DFT results

NH<sub>2</sub>-covered α-cristobalite SiO<sub>2</sub>(101) (coverage 4.9 nm⁻²), reaction N-H* + SiH3(NiPr2) → N-SiH3* + HNiPr2 (first ligand exchange), simulation box cross-sectional area: 1.63 nm2 | RPBE//r2SCAN+rVV10 (remark: r2SCAN+rVV10 missed its lab check on barriers; the surface is metastable, as it has a lower form) | activation energy from the adsorbed state 1.27 eV | TS energy relative to isolated reactants 1.76 eV | reverse activation barrier E<sub>a</sub>,r with respect to the adsorbed products 1.44 eV | overall activation energy (maximum energy increase from any state to any later state, including desorption) 1.76 eV
gas-phase reaction Pb(OH) → Pb + OH | a collision-limit estimate on r2SCAN-D4//PBE0-D3(BJ) (remark: not checked against measurements; spin-orbit coupling is treated only roughly) | log10 of an upper bound on the high-pressure rate constant in s⁻¹ at 200 °C -14.9 | log10 of an upper bound on the high-pressure rate constant in s⁻¹ at 300 °C -9.7 | log10 of an upper bound on the high-pressure rate constant in s⁻¹ at 400 °C -6.1
fourth intermediate in the aqueous cleavage of the Si-N bond of Si(NHSiH3)(NH2)2-NHSiH3 (a cluster model of silicon nitride) by HF2⁻, 3 further explicit waters, etchant at 1 mol/L, associative path; at this point: adduct | B3LYP-D4/C-PCM | distance between the central Si and the leaving N 1.739 angstrom | Si–F bond distance (new bond) 1.726 angstrom | entering group–reaction centre–leaving group bond angle 91 °
gas-phase reaction Nb(NEt2)5 + H2O → Nb(NEt2)4(OH) + HNEt2 | transition-state theory on ωB97M-V//PBE0-D3(BJ) (remark: not checked against measurements; the barrier from the reactants' complex may be much higher) | decadic logarithm of the rate per molecule (s⁻¹) at T = 200 °C with 100 Pa of the co-reactant 0.6 | decadic logarithm of the rate per molecule (s⁻¹) at T = 300 °C with 100 Pa of the co-reactant 0.8 | decadic logarithm of the rate per molecule (s⁻¹) at T = 400 °C with 100 Pa of the co-reactant 1.0
thermal rhodium ALD on Rh(211) with CpRh(ethylene)2 pulsed first and O<sub>2</sub> second, doses: 10 Pa for 2 s then 100 Pa for 10 s, with 5 s purges | a mean-field microkinetic model on rev-vdW-DF2 (worse than guessing on published processes) (remark: this model missed its lab check; every site acts as a step edge in the model; the precursor already loosens a ligand as it lands; the model has no sink for the precursor's carbon, so any that stays limits growth; saturation is unsure, as dense layers rebuild the surface; the precursor may go on decomposing, so the real window may end far lower; the film may be impure) | lower limit of the ALD temperature window (scanned from 50 to 400 °C) 200 °C
copper (Cu) (Fm-3m), substitutional-interstitial Ta-O pair (Ta on the Cu site), supercell with 108 lattice sites | PBEsol on rescaled r2SCAN geometries (remark: not checked against measurements; only an order of magnitude, with no vibrational entropy) | equilibrium log₁₀[c<sub>pair</sub>/(c<sub>1</sub> c<sub>2</sub>)] in dilute solution at 100 °C (c<sub>1</sub> and c<sub>2</sub> for unpaired atoms, all concentrations per host atom) 14.2 | equilibrium log₁₀[c<sub>pair</sub>/(c<sub>1</sub> c<sub>2</sub>)] in dilute solution at 400 °C (c<sub>1</sub> and c<sub>2</sub> for unpaired atoms, all concentrations per host atom) 8.2
(010)-oriented β-Ga<sub>2</sub>O<sub>3</sub> with a hydroxylated surface (terminal OH: 5.8 × 10¹⁴ cm⁻², bridging OH: 5.8 × 10¹⁴ cm⁻²), surface Ga atom (bonded to 4 O; 1.6 Å below the surface's top heavy atom; one of 4 alike) | r2SCAN on r2SCAN+rVV10 geometries | ground-state Bader charge of Ga 1.89 e | Ga Bader charge (core-hole state, incl. hole charge) 2.30 e | spread of initial-state Ga 2p3/2 binding-energy shifts over like sites (maximum minus minimum) 0.05 eV
amorphous In-Zn oxide (In:Zn = 1:5), H atom (of a hydroxyl; nearest O at 0.972 and 2.23 Å; its O has Zn at 1.98 Å (which has 3 O), Zn at 2.06 Å (5 O), In at 2.27 Å (7 O)) at interstitial H (charge -1; as a hydroxyl; nearest metals Zn at 2.4 Å, Zn at 2.5 Å, Zn at 2.5 Å, Zn at 2.5 Å and Zn at 2.6 Å) | HSE06 on r2SCAN geometries (remark: such values missed their lab check, which had only other elements; a learned potential made the glass; it may ionize in a larger cell; metals trap two of the electrons, and in HSE06 such forms are almost never as stable as charge +1) | quadrupolar coupling C_Q(²H) 0.281 MHz | quadrupolar asymmetry parameter η<sub>Q</sub> 0.02
unsupported c-ZrO<sub>2</sub>(111) film (P-43m, 5 cation layers), at -3% biaxial strain, bare, held to its symmetry | one-shot HSE06 on r2SCAN+rVV10 orbitals and geometries (remark: not checked against measurements) | E<sub>rel</sub> of the parent bulk at equal strain (ref. unstrained bulk m-phase, P21/c) 169.4 meV per cation
bare Mo(110) surface, C atom (bonded to H, 2 C and Ru; one of 5 alike) of intact adsorbed RuCpEt(CO)2, coverage = 0.89/nm2 | r2SCAN+rVV10 | carbon–hydrogen bond length 1.08 angstrom | minimum bond distance r<sub>min</sub>(C–C) 1.42 angstrom | longest C–C bond length 1.43 angstrom | carbon–ruthenium bond length 2.25 angstrom | vertical distance above the highest heavy atom of the adsorbate-free surface 3.5 angstrom
m-hafnium dioxide, hydrogen-for-oxygen substitution (H<sub>O</sub>), threefold-coordinated O site, charge state -1, H displaced off-site on relaxation | HSE06 hybrid DFT (remark: rough, as an atom is too loosely held to be harmonic) | stretching constant k(H–Hf) for the nearest Hf among atoms neighboring H or its starting site 3.1 eV/Å² | longitudinal force constant between H and the 2nd nearest of the Hf atoms neighboring it or its starting site 0.7 eV/Å² | longitudinal spring constant between hydrogen and its 3rd nearest hafnium atom among the neighbors of its relaxed and initial positions 0.5 eV/Å² | stretching constant k(H–O) for the nearest O among atoms neighboring H or its starting site 1.7 eV/Å² | longitudinal force constant between H and the 2nd nearest of the O atoms neighboring it or its starting site 1.2 eV/Å² | longitudinal spring constant between hydrogen and its 3rd nearest oxygen atom among the neighbors of its relaxed and initial positions 1.4 eV/Å²
the reaction SiH2N(CH3)2* → N(CH3)2* + SiH2* on Si-terminated ZrSi2(021) (axes c < a < b) | RPBE//rev-vdW-DF2 | E<sub>a</sub> from the adsorbed reactant 0.75 eV
amorphous In-Ga-Zn oxide (In:Ga:Zn = 2:1:2), Ga atom (bonded to 4 O at 1.78 to 1.90 Å), defect-free, quenched sample 2 | LAK on r2SCAN geometries (remark: such values missed their lab check; a learned potential made the glass) | ⁷¹Ga NMR quadrupolar coupling parameter C_Q -23.5 MHz
Ru(0001) with 1 ML of H in fcc sites, surface Ru atom (bonded to 3 H and 9 Ru, and to Co of the adsorbate; level with the adsorbate-free surface's top heavy atom) beside reacted Co(CO)3(NO) (turned into C3HCoNO4 (with H from the slab, on H and Ru)), coverage = 0.99/nm2 | PBEsol ΔSCF on r2SCAN+rVV10 geometries (remark: its lab check passed, but had no case like this; other products may be lower) | Ru 3d5/2 core-level binding energy (CLBE, Fermi-level reference, aligned to one measured peak) 279.72 eV | XPS chemical shift of Ru 3d5/2 from the substrate component -0.27 eV
cubic indium(III) phosphide (F-43m), cadmium-for-indium substitution (Cd<sub>In</sub>), q = -1, defect density 1×10²⁰ cm⁻³, without phonon-carrier scattering | HSE06 (partly with r2SCAN force constants) + T-matrix and Boltzmann transport (remark: the same calculation in r2SCAN missed its lab check on dopants that give free carriers) | lattice thermal conductivity at 300 K with defect scattering from the mass difference only 71.6 W m-1 K-1
the gas-phase protolysis AlCl3 + CH3CH(CH3)OH → Al(CH3CH(CH3)O)Cl2 + HCl | ωB97X-D3(BJ) | ΔS of reaction at 1 bar and 298 K -24.2 J/(mol K) | ΔZPE_rxn -10.1 kJ mol⁻¹
V_O + H near the interface of a-Al<sub>2</sub>O<sub>3</sub> on a-InGaZnO<sub>4</sub>, a-InGaZnO<sub>4</sub> side of interface 2, d = 1.6 Å | TASK (remark: one site in one model; the glass itself may hold the carrier; the passivant doesn't stay bonded at the defect; includes a wider rearrangement of the stack; an unsure charge correction; its depth differs with its charge; the same calculation in HSE06 missed its lab check) | thermodynamic transition level ε(+3/+1) relative to the valence band maximum of amorphous InGaZnO<sub>4</sub> 1.93 eV
a-InGaZnO<sub>4</sub> at a low density of 5.24 g/cm³, O atom (bonded to 2 Ga and 1 Zn at 1.84 to 1.99 Å), quenched structure 2, no defects | LAK on r2SCAN geometries (remark: such values missed their lab check; a learned potential made the glass) | ¹⁷O quadrupole coupling constant (C_Q) 5.05 MHz
isolated neutral Cu–Se diatomic system, lowest state found, referenced to the free atoms | scalar-relativistic r2SCAN (remark: not checked against measurements) | interaction energy ΔE<sub>int</sub> at 0.6 Å 863.9 eV | interaction energy ΔE<sub>int</sub> at 0.7 Å 502.6 eV | interaction energy ΔE<sub>int</sub> at 0.8 Å 290.3 eV | interaction energy ΔE<sub>int</sub> at 0.9 Å 166.1 eV | interaction energy ΔE<sub>int</sub> at 1 Å 97.75 eV | interaction energy ΔE<sub>int</sub> at 1.1 Å 59.08 eV
Al(C<sub>2</sub>H<sub>5</sub>)Cl(ads) → AlCl(ads) + C<sub>2</sub>H<sub>5</sub>(ads) on Al-terminated theta-CuAl<sub>2</sub>(001) | harmonic transition-state theory on r2SCAN+rVV10//rev-vdW-DF2 (remark: the same calculation in rev-vdW-DF2 missed its lab check on barriers) | log₁₀ of the forward rate constant k<sub>f</sub> (s⁻¹) at 200 °C 6.3 | log₁₀ of the forward rate constant k<sub>f</sub> (s⁻¹) at 300 °C 7.4 | log₁₀ of the forward rate constant k<sub>f</sub> (s⁻¹) at 400 °C 8.2 | lg(k<sub>rev</sub>/s⁻¹) at 300 °C, site-normalised, unit coverages 10.5
amorphous In<sub>2</sub>O<sub>3</sub>, H atom (neighbours In at 1.90 Å (which has 5 O), In at 2.03 Å (6 O); nearest O at 2.45 and 2.52 Å) at interstitial H (charge -1; as H on metal; nearest metals In at 1.9 Å, In at 2.0 Å, In at 2.8 Å, In at 2.8 Å and In at 3.3 Å) | r2SCAN meta-GGA (remark: such values missed their lab check, which had only other elements; a learned potential made the glass; usually not the lowest form at this charge) | quadrupolar coupling C_Q(²H) 0.046 MHz | quadrupolar asymmetry parameter η<sub>Q</sub> 0.29
amorphous multicomponent oxide with In, Ga and Zn cations in a mole ratio of 2:1:3, In atom (bonded to 5 O; 3.24 Å from the defect) at an O vacancy holding one H (charge -1; as H on metal; the missing O was bonded to 2 In and 2 Zn; nearest metals Zn at 1.9 Å, In at 1.9 Å, Zn at 2.3 Å, In at 2.6 Å and Zn at 3.7 Å) | r2SCAN meta-GGA (remark: not checked against measurements; a learned potential made the glass; it may ionize in a larger cell; metals trap two of the electrons, and in HSE06 such forms are almost never as stable as charge +1; without the cell's charged background, about 0.2 eV higher per unit of positive charge; with the core hole its sign may differ) | ΔE<sub>B</sub>(In 1s, initial state) with respect to the pristine-film In average 0.26 eV | initial-state In 1s core-level binding energy shift relative to the same atom in the defect-free structure -0.05 eV
Co(CH2CCH2)(CO)3 adsorbed on Co(0001) | rev-vdW-DF2 | shortest bond between an Co atom of the adsorbate and an Co atom of the surface 2.39 angstrom | shortest C–Co bond length between adsorbate and surface 1.83 angstrom | shortest O–Co bond length between adsorbate and surface 2.19 angstrom | maximum Co–C bond distance in the adsorbate 1.95 angstrom | longest C-C bond length in the adsorbate 1.47 angstrom | maximum Co–O bond distance in the adsorbate 2.11 angstrom
sinoite (disilicon dinitride oxide), zinc-for-silicon substitution (Zn<sub>Si</sub>), energetically preferred configuration in each charge state | DD-r2SCAN (remark: the supercell may bias an open shell's anisotropy; not checked against measurements) | lowest eigenvalue of the elastic dipole tensor in charge state 0 (positive for lattice expansion) 4.5 eV | intermediate eigenvalue of the elastic dipole tensor in charge state 0 (positive for lattice expansion) 10.2 eV | P<sub>1</sub> in the 0 charge state (elastic dipole principal values ordered P<sub>1</sub> ≥ P<sub>2</sub> ≥ P<sub>3</sub>, positive for dilatation of the crystal) 11.5 eV